gas-phase dissociative electron attachment e⁻ + AuCl(PMe3) → Au(PMe3) + Cl⁻ by r²SCAN-D4//ωB97X-D3(BJ) (remark: not checked against measurements) → thermochemical reaction threshold ΔE(0 K) 1.09 eV
zincite (zinc(II) oxide), F_O–N_O complex, charge 0, Cs symmetry, atom: the defect's N, with 4 Zn as neighbours by r²SCAN → Einstein wavenumber ν̃_E in the stiffest direction with the remaining atoms held fixed 650 cm^-1, single-atom vibrational frequency along the axis of intermediate stiffness with all other atoms frozen 611 cm^-1, lowest principal Einstein frequency of the atom with the rest of the lattice held fixed 531 cm^-1